DFT results

Formula	Symmetry	System	Theory	Remark	Result
regular Al-O bond near the interface of Al2O3 on GaN(0001)	-	1.6 Å into the amorphous Al2O3 from interface 1, the Ga face, (0001), of GaN against Al2O3, total charge 0, reaction: among the atoms of Al-O + H2, a step that breaks Ga-O, O-Al and H-H and forms Ga-H and O-H	RPBE + transition-state theory with a kT/h prefactor	one path at one site in one model; a more direct path may be much lower; not checked against measurements	log10 of the ZPE-corrected forward rate constant in s⁻¹ at 125 °C 2.0; log10 of the ZPE-corrected forward rate constant in s⁻¹ at 400 °C 6.7; decadic logarithm of the ZPVE-corrected rate constant of the reverse reaction in s⁻¹ at 125 °C 9.7; decadic logarithm of the ZPVE-corrected rate constant of the reverse reaction in s⁻¹ at 400 °C 11.2
wurtzite ZnO with Al on 8.33% of the cation sites and compensating vacancies on 4.17% of the cation sites	-	stress-free, one quasi-random Zn42Al4O48 cell, single domain	DFT-HSE06	the same calculation in r2SCAN+rVV10 missed its lab check	piezoelectric charge coefficient (d33) 10.5 pm/V; piezoelectric charge coefficient (d31) -4.9 pm/V; piezoelectric charge coefficient (d15) -9.7 pm/V; film piezoelectric modulus d33,f under substrate clamping, along c 5.92 pm/V
diamond cubic elemental silicon	-	zinc interstitial defect (Zn_i), charge +1, spin 1/2, about Td symmetry, nucleus: Si with 4 Si at 2.36 to 2.42 Å and 1 Zn at 2.47 Å, 2.47 Å from the atom with the most spin, mean of 4 alike	r2SCAN on HSE06 geometries	probably depends on the cell's size; the isotropic part lacks core polarization	²⁹Si a_iso -48.9 MHz; anisotropic HF interaction constant b for ²⁹Si (defined by A∥ = a + 2b) 1.13 MHz
Zn-containing symmetric tilt CSL boundary Σ13 (320)[001] in fcc-Cu	-	on Cu sites, solute coverage 1.45 atoms/nm²	DFT-r2SCAN	-	d_min(Zn-Cu) 2.67 Å; zinc solute charge by Bader partitioning 0.29 e; dilation normal to the GB plane relative to the clean GB 0.03 Å
Pca2₁ ZrO2 with 3.12% Co on cation sites, compensated by vacancies on 1.56% of O sites	-	zero stress, single Zr31CoO63 SQS, homogeneous polarization switching via Pbcm, O ions crossing the cation planes	r2SCAN+rVV10	-	V/N_cation at the transition state 33.11 Å3; calculated band-gap energy (at the transition state) 1.95 eV
clean (110)-oriented NiAl surface	-	surface Ni atom (bonded to 6 Al and 4 Ni, and to Zr of the adsorbate; 0.2 Å below the adsorbate-free surface's top heavy atom) beside intact adsorbed ZrCl4, at a coverage of 1.08/nm²	PBEsol ΔSCF on r2SCAN+rVV10 geometries	its lab check passed, but had no case like this	Ni 2p3/2 BE (vs. E_F, one-point calibration to experiment) 853.43 eV; Ni 2p3/2 BE shift from the substrate signal 0.56 eV
α-cristobalite SiO2(101) slab bearing 4.9 single silanols (≡Si-OH) per square nanometer of surface	-	band of the Si-H stretch of SiH3 bonded to O (2 modes per cell) at the reacting site after the step Hf-O-H* + SiH3(NiPr2) → Hf-O-SiH3* + HNiPr2 (earlier: HfCl4 binds at O-H and loses Cl as HCl, then H2O replaces the grafted group's Cl with OH, releasing HCl (three times)), computational cell 1.6 nm² in area	DFT-PBEsol	not checked against measurements; the product may have lower forms	IR intensity per cell from the dynamic dipole normal to the surface 37 km/mol
amorphous Al2O3 with 7.2 OH per nm²	-	Mo(CO)6 adsorbed on a full inhibitor layer of benzenethiol (bound by PhSH + OH* → C6H5S* + H2O; 2.7 per nm²), 1.11 nm² cell	r2SCAN+rVV10	not checked against measurements; one patch of a glass that a learned potential made; the slab has a lower form	energy change on adsorption of the intact molecule (negative if bound) -0.87 eV
180° domain wall on (110) in polar orthorhombic (Pca21) HfO2	-	with the tetragonal pattern reversed and the polar layers shifted by half a cell	r2SCAN+rVV10	-	d_mean(Hf) inside a domain 2.143 Å; Hf mean bond length (domain wall) 2.146 Å; average Hf bond length at the saddle point of domain-wall motion 2.151 Å
indium zinc oxide (amorphous, 1 In per 1 Zn)	-	O atom (bonded to 1 In and 2 Zn; 2.82 Å from the defect) at an O vacancy holding one H (charge -1; as H on metal; the missing O was bonded to 2 In and 1 Zn; nearest metals In at 1.9 Å, Zn at 2.1 Å, In at 2.2 Å, In at 3.2 Å and Zn at 3.6 Å)	LAK on r2SCAN geometries	such values missed their lab check; a learned potential made the glass; the structure isn't a minimum in HSE06; it may ionize in a larger cell; metals trap two of the electrons, and in HSE06 such forms are almost never as stable as charge +1	¹⁷O C_Q 3.75 MHz
an isolated pair of neutral Cd and Ba atoms	-	lowest electronic state found, relative to the separate atoms	scalar-relativistic CCSD(T)	not checked against measurements; less sure, as one determinant describes the pair poorly	energy relative to the separated atoms at R = 0.6 Å 2017.2 eV; energy relative to the separated atoms at R = 3.25 Å 0.333 eV; energy relative to the separated atoms at R = 3.5 Å 0.133 eV
Ti2AlN	P63/mmc	slip by 1/3[2-1-10] on (01-10), between atomic planes 0.86 Å apart	LDA on r2SCAN geometries	not checked against measurements	unstable stacking-fault energy, relaxed only along the normal 3205 mJ/m²
gaseous ScMe2(OH)⁺	-	doublet, cation of: hydroxodimethylscandium	ωB97X-D3(BJ)	-	zero-point energy 2.154 eV
reaction CH3C(CH2)CH3* + O* → CH3C(CH2)CH2* + OH* on the Mo(111) surface	-	-	harmonic transition-state theory on rev-vdW-DF2	this method missed its lab check on barriers	lg(k_f/s⁻¹) at 200 °C, site-normalised, unit coverages 5.9; lg(k_f/s⁻¹) at 300 °C, site-normalised, unit coverages 7.0; lg(k_f/s⁻¹) at 400 °C, site-normalised, unit coverages 7.9; log10 of the reverse reaction rate per site in s⁻¹ at unit coverages and 300 °C 8.6
RhSi	Pnma	free-standing 0.47 nm diameter [010] nanowire, 4 atoms per repeat, as Rh2Si2	PBEsol + non-self-consistent spin-orbit coupling on rescaled r2SCAN geometries	-	N(E_F) 0.724 states/(eV atom)
Au	Fm-3m	free-standing 0.48 nm thick (111) film, 2 atomic layers	DFT-r2SCAN	-	N(E_F) 0.297 states/(eV atom)
amorphous InGaZnO4 (cooled at 3 K/ps)	-	O atom (neighbours Ga at 1.92 Å (which has 5 O), Zn at 1.97 Å (3 O), In at 2.30 Å (5 O), In at 2.37 Å (6 O); 3.67 Å from the defect) at an O vacancy (charge +2; the missing O was bonded to 1 In, 1 Ga and 1 Zn; nearest metals Zn at 2.3 Å, Zn at 2.8 Å, Ga at 3.0 Å, Ga at 3.0 Å and In at 3.2 Å)	LAK ΔSCF on r2SCAN geometries	not checked against measurements; a learned potential made the glass; without the cell's charged background, about 0.2 eV higher per unit of positive charge	O 1s BE shift vs. mean O BE of the defect-free film 0.56 eV
Mg substitutional at the Mo site of freestanding single-layer 2H-MoS2	-	-	DFT-HSE06	a lower bound, as the guest's own compounds aren't counted; not checked against measurements	neutral-state formation energy at Mo-rich chemical potentials, with hexagonal close-packed magnesium as the Mg source 4.17 eV; neutral-state formation energy at S-rich chemical potentials, with hexagonal close-packed magnesium as the Mg source 1.25 eV
gas-phase ion-pair dissociation e⁻ + NH2Cl → NHCl⁺ + H⁻ + e⁻	-	-	r2SCAN-D4//ωB97X-D3(BJ)	not checked against measurements; a ground state's spin is unsure	thermochemical threshold E_th(0 K) 13.32 eV
Al(CH3)2Cl* → Al(CH3)2* + Cl* on Al-terminated θ-CuAl2(001) with 10.9 N/nm² preadsorbed	-	slab area 1.46 × 10⁻¹⁴ cm² per cell	rev-vdW-DF2	the surface itself rearranges; may include a further rebuilding of the surface	transition-state Al–Cl bond length for the bond being broken 3.30 Å; transition-state imaginary-mode wavenumber with immobile slab atoms, sign dropped 43 cm⁻¹; net adsorbate charge at the transition state from Bader analysis -0.03 e; ZPE correction to the forward barrier -0.02 eV
orthorhombic disilicon dinitride oxide	Cmc21	fluorine-vacancy pair (F_O–v_Si), spin-1/2 center with charge -2 and roughly C1 symmetry	r2SCAN on HSE06 geometries	-	integrated spin density summed over all F sites 0.00 electrons; integrated spin density summed over all N sites 0.97 electrons; integrated spin density summed over all O sites 0.00 electrons; integrated spin density summed over all Si sites 0.02 electrons
single fluorine atom on the (111) face of silver	-	-	transition-state theory on RPBE with r2SCAN+rVV10's prefactor	the same calculation in r2SCAN+rVV10 missed its lab check on barriers; only a scale, as the barrier is under 3 kT	per-path rate constant for hopping in the lowest-barrier direction at 100 °C 2e+11 s⁻¹; per-path rate constant for hopping in the lowest-barrier direction at 250 °C 4.6e+11 s⁻¹; per-path rate constant for hopping in the lowest-barrier direction at 400 °C 7.3e+11 s⁻¹
the aqueous cleavage of the Sn-O bond of Sn(OH)3-OSn(OH)3 (a cluster model of SnO2) by H2O2 (keeping its O-O bond)	-	3 further explicit waters, etchant at 1 mol/L, a path on which the metal first binds the new group	ωB97M-V/SMD//B3LYP-D4	this method missed its lab check; includes the metal's uptake of water; the metal may hold too few waters; forms with a further bridge, which can be much lower, were left out	relative Gibbs energy of the pre-reactive complex (25 °C, separated reactants as zero) -76.6 kJ/mol; ΔG_TS1 relative to the sum of the isolated reactants (Sn–O bond making, T = 25 °C) -35.0 kJ/mol; Gibbs free energy of the first intermediate (bond intact, new non-water ligand on the metal) relative to the separated reactants at 25 °C -75.6 kJ/mol; relative free energy of the second transition structure (H transfer) at 25 °C, with the sum of the isolated reactants set to zero -50.4 kJ/mol; ΔG of the second intermediate vs. separated reactants (bond intact, new ligand other than H2O on the metal, 25 °C) -70.2 kJ/mol; free energy of the third transition state (Sn-O bond breaking) with respect to the isolated reactants at 25 °C -27.4 kJ/mol
OH⁺ + CuCl + 2e⁻ fragmentation channel of gas-phase CuCl(OH) under electron impact	-	-	r2SCAN-D4//ωB97X-D3(BJ)	not checked against measurements; the double hybrid and the other functionals disagree	thermochemical threshold E_th(0 K) 16.03 eV